Simulation summary

r2SCAN+D3(BJ)-ATM gives a neutral K vacancy in KPdH in Cmcm (36-atom cell) (remark: doubtful) a total magnetic moment per cell of 0.237 μ_B and a maximum local spin moment of 0.088 μ_B. r2SCAN gives a La substitutional on Y (site 1 of 2) in Y6GaTe5 in C2/m (1 in 18) a substitutional energy of -0.34 eV. HSE06 gives W substituting for Hf (15-fold site) in Hf3AlN in Cmcm (1 in 18) a substitutional energy of 1.72 eV. r2SCAN predicts that Ta4MnSi in P4/mcc has a DOS within ~0.4 eV of E_F of 0.928 states/eV per atom. SevenNet-l3i5 (machine-learned potential) predicts that a neutral Ru monovacancy (14-fold site) in Ru2CoNi2Al3 in R3m (32-atom cell, from the pure elements) has an energy of formation of 0.92 eV. r2SCAN+rVV10 predicts that the (100) surface of MgTiO3 in P-1 (15.1 Å film) has an ionization energy of 5.83 eV. HSE06 predicts that a Ti substitutional on Zr (next to 12 Al, 3 Y and 1 Zr) in YZr3Al8 in P3m1 (16.7% Ti) has a DOS within ~0.4 eV of E_F of 0.324 states/eV per atom. HSE06 gives the (010) surface of Ag2HgSiS3Se in Cm (3.9 Å film) an ionization energy of 6.13 eV.